DFT results

[HSE06 on r²SCAN geometries] amorphous indium-zinc oxide (1:3 In:Zn), Zn atom (bonded to 4 O; 3.39 Å from the defect) at an O vacancy holding one H (charge -1; as H on metal; the missing O was bonded to 2 In and 1 Zn; nearest metals Zn at 1.9 Å, In at 2.1 Å, In at 2.2 Å, Zn at 2.6 Å and Zn at 2.9 Å) (remark: such values missed their lab check; a learned potential made the glass; it may ionize in a larger cell; metals trap two of the electrons, and in HSE06 such forms are almost never as stable as charge +1): C_Q (e²qQ/h) of ⁶⁷Zn = 11.1 MHz
[rev-vdW-DF2] reaction Hf(MeCp)(NH3)* → Hf(MeCp)(NH2)* + H* on Hf/N-terminated HfN(100) (remark: the barrier may be too low, as DFT didn't follow the whole path): length of the breaking N-H bond in the transition state = 1.22 Å, TS imaginary mode frequency with a frozen slab (absolute value) = 1032 cm-1, Bader charge on the adsorbate in the transition state (net) = 0.00 e, ΔZPE‡ (forward) = -0.15 eV
[HSE06-D3(BJ)//r²SCAN+rVV10] hydroxylated α-Al2O3(0001) surface with 15.3 nm⁻² of bridging OH, reaction O-H* + O-Al(NMe2)2* → (O)2Al(NMe2)* + HNMe2 (later ligand exchange; following O-H* + Al(NMe2)3 → O-Al(NMe2)2* + HNMe2; the grafted Al is bonded to one O and one OH of the surface), slab area 1.37 nm² per cell (remark: r2SCAN+rVV10 missed its lab check on barriers; the path ends above the lowest product, and the step's own rise may be far lower): overall energy barrier including desorption (largest rise from any state to a subsequent one) = 0.74 eV
[r²SCAN on HSE06 geometries] m-ZrO2, (V(O)–Ga(Zr)) defect complex, charge 0, spin 1/2, on the O site with 3 Zr at a mean 2.09 Å, about C1 symmetry, nucleus: Zr with 6 O at 2.04 to 2.28 Å, 3.48 Å from the atom with the most spin (remark: this charge is never the stable one): Voronoi atomic spin population ρ = 0.217 electrons